Simulation summary

Formula, System, Method, Remark, Overall reaction energy per atom removed [eV]
fluorinated β-Ga2O3 (010) surface with an F coverage of 11.6 nm⁻², "reaction Ga* + 3 F* + 3 SiI4(g) → Ga vacancy + GaI3(g) + 3 SiFI3(g) at a top Ga atom (originally bonded to 3 F and 2 O), 1.37 nm^2 surface supercell", ωB97M-V//r2SCAN+rVV10, "r2SCAN+rVV10 missed its lab check on which materials etch; the surface is metastable, as it has a lower form", 1.46